wurtzite GaN (space group P63mc), vacancy of Ga, charge -1, spin 1, about Cs symmetry, nucleus: Ga with 4 N at 1.86 to 1.98 Å, 3.85 Å from the atom with the most spin, mean of 2 alike by PBEsol on HSE06 geometries (remark: the isotropic part lacks core polarization) -> ⁶⁹Ga isotropic hyperfine coupling -11.2 MHz, Ga-69 dipolar hyperfine constant A_dip (A∥ = A_iso + 2A_dip) 0.81 MHz
Si-I, (Zn_Si–Ga_Si) defect complex, charge 0, spin 1/2, about Cs symmetry, nucleus: Ga with 3 Si at 2.36 to 2.38 Å, part of the defect, 4.12 Å from the atom with the most spin by PBEsol on HSE06 geometries (remark: probably depends on the cell's size; the isotropic part lacks core polarization) -> ⁶⁹Ga isotropic hyperfine coupling -7.84 MHz, Ga-69 dipolar hyperfine constant A_dip (A∥ = A_iso + 2A_dip) 6.47 MHz
InGaZnO₄ (space group P2/m), (V_Zn–Si_Ga) defect complex, Ga and Zn ordered in rows, charge 0, spin 1/2, about C1 symmetry, nucleus: Ga with 5 O at 1.87 to 2.18 Å, 1.89 Å from the atom with the most spin by PBEsol on HSE06 geometries (remark: this charge is never the stable one; the isotropic part lacks core polarization) -> ⁶⁹Ga isotropic hyperfine coupling -87.2 MHz, Ga-69 dipolar hyperfine constant A_dip (A∥ = A_iso + 2A_dip) -1.16 MHz
β-Ga₂O₃ (space group C2/m), V_Ga center, charge 0, spin 1/2, on the Ga site with 4 O at a mean 1.84 Å, about C1 symmetry, nucleus: Ga with 4 O at 1.80 to 1.99 Å, 2.76 Å from the atom with the most spin by HSE06 (remark: this charge is never the stable one; the isotropic part lacks core polarization) -> ⁶⁹Ga isotropic hyperfine coupling -27.4 MHz, Ga-69 dipolar hyperfine constant A_dip (A∥ = A_iso + 2A_dip) 1.39 MHz
zinc-blende GaAs, (V_Ga–V_As) defect complex, charge -1, spin 1/2, about Cs symmetry, nucleus: Ga with 3 As at 2.40 to 2.41 Å, 4.24 Å from the atom with the most spin, mean of 2 alike by HSE06 (remark: this charge is never the stable one; the isotropic part lacks core polarization) -> ⁶⁹Ga isotropic hyperfine coupling 20.6 MHz, Ga-69 dipolar hyperfine constant A_dip (A∥ = A_iso + 2A_dip) 13.0 MHz
zinc-blende GaP (space group F-43m), vacancy of P, charge +2, spin 1/2, about C3v symmetry, nucleus: Ga with 4 P at 2.35 to 2.40 Å, 3.66 Å from the atom with the most spin, mean of 6 alike by PBEsol on HSE06 geometries (remark: this charge is never the stable one; the isotropic part lacks core polarization) -> ⁶⁹Ga isotropic hyperfine coupling 23.5 MHz, Ga-69 dipolar hyperfine constant A_dip (A∥ = A_iso + 2A_dip) 1.36 MHz